Simulation summary

Crystal & Case & Theory & net magnetic moment μ [μB/atom] \\
\hline
intermetallic Fe4CoAl & (110)-oriented slab, about 8 Å thick, with gallium in place of the outermost aluminum & r2SCAN & 2.05 \\